At the r²SCAN level, Cd$_3$HgSb$_4$AsP$_3$ (Cm) shows a mean separation ⟨d⟩ between arsenic and its 6 closest neighbors of 2.824 Å and a mean separation ⟨d⟩ between phosphorus and its 6 closest neighbors of 2.768 Å.
At the GGA-PBEsol level, Mg2Sn4Bi3As (Cm) shows a mean separation ⟨d⟩ between arsenic and its 6 closest neighbors of 2.931 Å and a mean separation ⟨d⟩ between bismuth and its 6 closest neighbors of 3.161 Å.
According to GGA-PBEsol, Sc$_2$SbAsSe$_6$ (Pm) has a mean separation ⟨d⟩ between arsenic and its 6 closest neighbors of 2.720 Å and a mean separation ⟨d⟩ between antimony and its 6 closest neighbors of 2.878 Å.
At the HSE06 level, Ca$_3$La$_3$AsP$_2$S$_3$ (Cm) shows a mean separation ⟨d⟩ between arsenic and its 6 closest neighbors of 2.969 Å and a mean separation ⟨d⟩ between phosphorus and its 6 closest neighbors of 2.931 Å.
At the r²SCAN level, Nb$_2$AsP (Pc) shows a mean separation ⟨d⟩ between arsenic and its 6 closest neighbors of 2.593 Å and a mean separation ⟨d⟩ between phosphorus and its 6 closest neighbors of 2.577 Å.
At the r²SCAN level, La$_6$AsP$_3$Se$_2$ (C2) shows a mean separation ⟨d⟩ between arsenic and its 6 closest neighbors of 3.057 Å and a mean separation ⟨d⟩ between phosphorus and its 6 closest neighbors of 3.018 Å.
According to r²SCAN, Nb$_4$AsP$_3$ (C2) has a mean separation ⟨d⟩ between arsenic and its 6 closest neighbors of 2.584 Å and a mean separation ⟨d⟩ between phosphorus and its 6 closest neighbors of 2.556 Å.
According to r²SCAN, La6Sb2AsTe3 (C2/m) has a mean separation ⟨d⟩ between arsenic and its 6 closest neighbors of 3.157 Å and a mean separation ⟨d⟩ between antimony and its 6 closest neighbors of 3.270 Å.
At the GGA-PBEsol level, Ca$_2$Mn$_4$N$_2$AsP (Amm2) (remark: not the ground state) shows a mean separation ⟨d⟩ between arsenic and its 6 closest neighbors of 2.395 Å.
At the r²SCAN level, La$_6$SbAs$_2$Te$_3$ (C2/m) shows a mean separation ⟨d⟩ between arsenic and its 6 closest neighbors of 3.167 Å and a mean separation ⟨d⟩ between antimony and its 6 closest neighbors of 3.274 Å.
At the GGA-PBEsol level, InGaAl2Sb2As2 (No. 8) shows a mean separation ⟨d⟩ between arsenic and its 6 closest neighbors of 2.709 Å and a mean separation ⟨d⟩ between antimony and its 6 closest neighbors of 2.906 Å.
According to r²SCAN, Sc$_4$Bi$_2$AsTe (Cmmm) has a mean separation ⟨d⟩ between arsenic and its 6 closest neighbors of 2.784 Å.